Hf₈Rh₅B₆ (Pm-3m) was studied in DFT-r2SCAN, where its magnetic moment per atom equals 0.00 μB/atom.
Within DFT-r2SCAN, Sc₂Hf₂Ru₇As₆ (Fmmm) is found to have a magnetic moment per atom of 0.10 μB/atom.
BeFe₂O₄ (C2) was studied in r2SCAN+U, where its magnetic moment per atom equals 0.00 μB/atom.
Sr₆N₃H₂I (P-3m1) was studied in DFT-r2SCAN, where its magnetic moment per atom equals 0.00 μB/atom.
Within DFT-r2SCAN, Ce₃N₄ (R-3m) is found to have a magnetic moment per atom of 0.00 μB/atom.
HfIr (Pnma) was studied in DFT-PBE, where its magnetic moment per atom equals 0.00 μB/atom.
Within DFT-r2SCAN, LiBaAs₃P₄ (P-1) is found to have a magnetic moment per atom of 0.00 μB/atom.
CeMgF6 (Fm-3m) was studied in r2SCAN+rVV10, where its magnetic moment per atom equals 0.00 μB/atom.